1. clean amorphous HfO2, tetrakis(tert-butoxo)hafnium adsorbed, cell footprint 1.19 nm²: transition-state theory on ωB97M-V//r²SCAN+rVV10 (remark: not checked against measurements; crowded by its periodic images; one patch of a glass that a learned potential made) Arrhenius activation energy of molecular desorption at 250 °C 3.95 eV, 150 °C rate constant for desorption as the intact molecule, as log10(k/s⁻¹) -23.2, 250 °C rate constant for desorption as the intact molecule, as log10(k/s⁻¹) -14.2, 350 °C rate constant for desorption as the intact molecule, as log10(k/s⁻¹) -8.1, 450 °C rate constant for desorption as the intact molecule, as log10(k/s⁻¹) -3.7